gaseous ReO2(OMe), name: methoxodioxorhenium by CCSD(T)//ωB97X-D3(BJ) (remark: not checked against measurements) => IE_v 9.18 eV, adiabatic ionization energy (AIE) 9.03 eV, vertical electron affinity 0.89 eV, adiabatic electron affinity Eea 1.61 eV, E(neutral) − E(anion) at the anion's equilibrium geometry 2.20 eV
gaseous Bi(NH2)2, name: diamidobismuth by ωB97M-V//ωB97X-D3(BJ) (remark: not checked against measurements) => IE_v 6.98 eV, adiabatic ionization energy (AIE) 6.59 eV, vertical electron affinity 0.61 eV, adiabatic electron affinity Eea 1.15 eV, E(neutral) − E(anion) at the anion's equilibrium geometry 1.30 eV
gaseous MoO2Cl(NH2), name: amidochlorodioxomolybdenum by B2GP-PLYP-D3(BJ)//ωB97X-D3(BJ) (remark: not checked against measurements) => IE_v 10.81 eV, adiabatic ionization energy (AIE) 10.22 eV, vertical electron affinity 0.48 eV
gaseous ScCl3(OH2), name: aquatrichloroscandium by r²SCAN-D4//ωB97X-D3(BJ) (remark: not checked against measurements) => IE_v 10.33 eV, adiabatic ionization energy (AIE) 9.97 eV, vertical electron affinity 0.68 eV, adiabatic electron affinity Eea 0.98 eV, E(neutral) − E(anion) at the anion's equilibrium geometry 1.71 eV
gaseous AlCl(NH3), name: amminechloroaluminium by PBE0-D3(BJ)//ωB97X-D3(BJ) (remark: not checked against measurements) => IE_v 7.60 eV, adiabatic ionization energy (AIE) 7.13 eV
gaseous RhO, name: rhodium monoxide by CCSD(T)//ωB97X-D3(BJ) (remark: not checked against measurements) => IE_v 8.65 eV, adiabatic ionization energy (AIE) 8.64 eV
gaseous GaBr3(PMe3), name: tribromo(trimethylphosphine)gallium by B2GP-PLYP-D3(BJ)//ωB97X-D3(BJ) (remark: not checked against measurements) => IE_v 9.35 eV, adiabatic ionization energy (AIE) 8.95 eV, adiabatic electron affinity Eea 0.80 eV, E(neutral) − E(anion) at the anion's equilibrium geometry 2.31 eV
gaseous Al(EtCp)Me2, name: (ethylcyclopentadienyl)dimethylaluminium by r²SCAN-D4//ωB97X-D3(BJ) (remark: not checked against measurements) => IE_v 7.53 eV, adiabatic ionization energy (AIE) 7.37 eV